| formula | space group | theory | result |
|---|---|---|---|
| RbAuI2Br2 | No. 14 | DFT-HSE06 | theoretical minimum direct energy gap 1.70 eV; bandgap calculated with spin–orbit coupling (SOC) 1.50 eV; theoretical SOC-corrected minimum direct gap 1.57 eV |
| C10H8N2O2S2Sn | No. 2 | DFT-HSE06 | theoretical minimum direct energy gap 3.45 eV; bandgap calculated with spin–orbit coupling (SOC) 3.33 eV; theoretical SOC-corrected minimum direct gap 3.45 eV |
| C24H20Mn3N10O10 | No. 2 | DFT-HSE06 | theoretical minimum direct energy gap 2.97 eV |
| C13H11Cl2N3O3 | No. 4 | DFT-HSE06 | theoretical minimum direct energy gap 2.99 eV; bandgap calculated with spin–orbit coupling (SOC) 2.99 eV |
| Bi2ZnMnO6 | No. 146 | DFT-HSE06 | theoretical minimum direct energy gap 2.67 eV; bandgap calculated with spin–orbit coupling (SOC) 2.50 eV |
| Ac(OH)3 | No. 176 | DFT-r2SCAN | theoretical minimum direct energy gap 3.98 eV; bandgap calculated with spin–orbit coupling (SOC) 3.95 eV |
| CsRbBrCl | No. 216 | r²SCAN+rVV10 | theoretical minimum direct energy gap 5.50 eV |
| C12H8Cl2MnN4 | P21/c | r²SCAN+rVV10 | theoretical minimum direct energy gap 1.84 eV |
| CsAgCaBr4 | No. 11 | DFT-HSE06 | theoretical minimum direct energy gap 4.47 eV; bandgap calculated with spin–orbit coupling (SOC) 4.39 eV |
| Ca4AsS2Cl | I4/mmm | DFT-r2SCAN | theoretical minimum direct energy gap 1.76 eV |
| C17H17ClO4 | No. 2 | r²SCAN+rVV10 | theoretical minimum direct energy gap 2.57 eV |
| K2PtICl3 | Amm2 | DFT-HSE06 | theoretical minimum direct energy gap 2.33 eV; bandgap calculated with spin–orbit coupling (SOC) 2.27 eV; theoretical SOC-corrected minimum direct gap 2.27 eV |